Formula & Space group & System & Method & Work function [eV] \\
\hline
GaNi$_2$Ge$_3$ (120) & C222$_1$ & no spin & r²SCAN & 4.72 \\